Simulation summary

According to r2SCAN+rVV10, K3La2YSe6 in C2/m has an atomic volume of 30.7 Å3/atom.
According to r2SCAN+rVV10, C7H15ClN2O4 in P1 has a hole effective mass along a direction 10° from [01−1] of 3.4 mₑ, a hole effective mass at 13 degrees from the crystallographic a direction of 6.4 mₑ and a hole effective mass along a direction 13° from [011] of 39 mₑ.